DFT results

When a Zn_Si-Cu_i pair in diamond cubic Si (charge 0, spin 1/2, about Cs symmetry, nucleus: Si with 4 Si at 2.36 to 2.37 Å, 3.82 Å from the atom with the most spin, mean of 2 alike) is calculated with r²SCAN on HSE06 geometries (remark: the isotropic part lacks core polarization), the isotropic ²⁹Si hyperfine coupling a is -14.5 MHz and the axial ²⁹Si hyperfine coupling b (A∥ = a + 2b) is -3.91 MHz. When O on C's site next to a vacancy of Si in 3C-SiC (space group F-43m) (3C polytype, charge +1, spin 3/2, about C3v symmetry, nucleus: Si with 4 C at 1.84 to 1.89 Å, 1.84 Å from the atom with the most spin, mean of 6 alike) is calculated with hybrid DFT (HSE06) (remark: a state with opposed spins is lower; not HSE06's ground state; the isotropic part lacks core polarization), the isotropic ²⁹Si hyperfine coupling a is 11.0 MHz and the axial ²⁹Si hyperfine coupling b (A∥ = a + 2b) is 0.21 MHz. We ran PBEsol on HSE06 geometries on the point defect Mg_Si in beta-Si3N4 (charge 0, spin 1, about Cs symmetry, nucleus: Si with 4 N at 1.72 to 1.73 Å, 4.12 Å from the atom with the most spin, mean of 3 alike) (remark: the isotropic part lacks core polarization) and found that its isotropic ²⁹Si hyperfine coupling a is 8.28 MHz and its axial ²⁹Si hyperfine coupling b (A∥ = a + 2b) is 0.04 MHz.